wurtzite AlN co-doped with Ca (8.33% of cation sites) and Zr (8.33% of cation sites), (0001) film at +1% biaxial strain, one quasi-random Al40Ca4Zr4N48 cell
functional: r2SCAN+rVV10
remark: this method missed its lab check
electronic dielectric constant in the basal plane: 4.70
out-of-plane optical dielectric constant (parallel to c): 4.91

wurtzite-structure GaN with 25% of its cation sites occupied by Sc, stress-free, one quasi-random Ga36Sc12N48 cell
functional: DFT-LDA
remark: the same calculation in r2SCAN+rVV10 missed its lab check
electronic dielectric constant in the basal plane: 6.04
out-of-plane optical dielectric constant (parallel to c): 6.23